Simulation summary

Crystal  Symmetry  Functional  Result
filled skutterudite SmFe4P12  -  r²SCAN  wavelength (dip in reflectance) 480 nm; reflectance (dip in reflectance) 44 %
AgGa4Al7  P-3m1  r²SCAN  interband ε2 (0.5 eV) 278; interband ε2 (0.75 eV) 139; interband ε2 (1 eV) 83; interband ε2 (1.25 eV) 58; interband ε2 (1.5 eV) 40; interband ε2 (2 eV) 20
TaNiSe2  P2_1/c  r2SCAN+rVV10  formation energy -0.66 eV per atom
YRhPt4  Cmmm  r²SCAN  width of hyperbolic range 0.00 eV; mean interband ε2 from 800 to 2500 nm 58
Zr4AuC2  Cmcm  r²SCAN  unscreened plasma energy of free electrons 3.03 eV; least unscreened plasma energy over polarisations 1.87 eV; lowest plasmon 15.54 eV; sunlight absorbed by an opaque piece 49 %; daylight through a 10 nm film 38 %; width of hyperbolic range 0.00 eV
BaCu(SeO3)2  P2_1/c  r²SCAN  bulk modulus 39 GPa
Ru2TaSi  I4/mmm  r²SCAN  volume 14.2 Å³ per atom
Mg14MnCu  P-6m2  r²SCAN  magnetisation 0.14 T; spin polarisation at Fermi level -12 %
Ba3Pd2Zn9  Immm  r²SCAN  nearest neighbours (Zn–Zn) 2.52 Å; nearest neighbours (Pd–Zn) 2.60 Å; nearest neighbours (Ba–Zn) 3.24 Å
KYAs2O7  C2  r²SCAN  hole mass (at 3° from [10−1]) 7.0 m_e; hole mass (at 20° from [101]) 11 m_e; hole mass (along b) 12 m_e
AgMg2InTe4  I-42m  r2SCAN+rVV10  energy above hull 9 meV/atom; cohesive energy 3.10 eV/atom; density 4.86 g/cm³; formation energy with spin-orbit coupling -0.660 eV/atom
PtSbS  P2_13  r²SCAN  states at the Fermi level 0.42 per eV per atom
BaGaSiH  P3m1  r²SCAN  formation energy -0.53 eV per atom
Cu15Al4Sn  P4/mmm  r²SCAN  reflectance (450 nm) 53 %; reflectance (550 nm) 51 %; reflectance (633 nm) 71 %; reflectance (650 nm) 74 %
Hf4CoNiAs2  Pm  r²SCAN  field gradient Vzz (Co) -4.20 ×10²¹ V/m²; field gradient's asymmetry (Co) 0.35; quadrupole coupling size (Co) 42.7 MHz; highest NQR line (Co) 9.03 MHz; field gradient Vzz (Ni) -3.83 ×10²¹ V/m²; field gradient's asymmetry (Ni) 0.68
LiBaScCl6  P-31c  r2SCAN+rVV10  calculated band gap 4.58 eV
TiCo4Sn  F-43m  r²SCAN  nearest neighbours (Co–Co) 2.39 Å; nearest neighbours (Co–Sn) 2.82 Å; nearest neighbours (Ti–Co) 2.82 Å
C12H8FeN4S2  C2/c  r2SCAN+rVV10  bulk modulus 26 GPa
LiTlNd2Mo4O16  C2/c  r²SCAN  bulk modulus 50 GPa
ScZr2Ag  Cm  r²SCAN  width of hyperbolic range 0.00 eV; mean interband ε2 from 800 to 2500 nm 46
Ta4Pd3Se16  C2/m  r2SCAN+rVV10  nearest neighbours (Ta–Se) 2.44 Å; nearest neighbours (Pd–Se) 2.50 Å
Rb3U2PuS6  C2/m  r2SCAN+rVV10  mean Bader charge (Rb) 0.79 e; mean Bader charge (U) 1.96 e; mean Bader charge (Pu) 1.73 e; mean Bader charge (S) -1.34 e
Rh4Sb3As  Pm  r²SCAN  reflectance (450 nm) 46 %; reflectance (550 nm) 50 %; reflectance (633 nm) 52 %; reflectance (650 nm) 51 %
BaS2  C2/c  r2SCAN + SOC  valence spin splitting 0.00 meV; valence spin splitting coefficient α 0.00 eV Å; conduction spin splitting 0.00 meV; conduction spin splitting coefficient α 0.00 eV Å